DFT results

When rhombohedral CsK₂Cu₃As₂ (R3̄m, no. 166) (at p = 2 GPa) is calculated with PET-OMat-S (machine-learned potential), the volume per atom is 24.9 Å^3/atom.